First-principles data

According to transition-state theory on r2SCAN+rVV10 (no better than guessing on published processes), the initial uptake of MoOCl4 after the inhibitor butylphosphonic acid (100 Pa; a layer with a one-molecule gap in each cell wherever it stays) on bare Mo(110) as against amorphous SiO2 with 4.1 × 10¹⁴ OH/cm² (gas-phase precursor at a pressure of 10 Pa) (remark: this method missed its lab check on sticking probabilities; first steps on ideal surfaces, not a film's selectivity; one patch of a glass that a learned potential made; the slab has a lower form; this approach missed its lab check on selectivity; uptake on SiO2 is rough) has a log10 of the uptake rate on Mo(110) over that on SiO2 (250 °C) of 8.3.